| Crystal | Symmetry | Functional | Result | observed |
|---|---|---|---|---|
| Cs2PbGeBr6 | P21/m | DFT-r2SCAN | density 4.31 g cm⁻³; E_hull (compound itself excluded from the hull) 27 meV per atom; E_coh 2.95 eV atom⁻¹ | - |
| barium disulfide (BaS2) | C2/c | r2SCAN+rVV10 | density 3.82 g cm⁻³; E_hull (compound itself excluded from the hull) 6 meV per atom; E_coh 4.48 eV atom⁻¹ | density 3.84 g/cm³ (YbS2 type, single crystal, X-ray density, X-ray diffraction) |
| MgCuGe3As5 | P1 | DFT-r2SCAN | density 4.91 g cm⁻³; E_hull (compound itself excluded from the hull) 20 meV per atom; E_coh 3.32 eV atom⁻¹ | - |
| BiSCl | P21/m | optB86b-vdW | density 5.41 g cm⁻³ | BiSCl (Pnma): density 6.04 g/cm³ (298 K, X-ray) |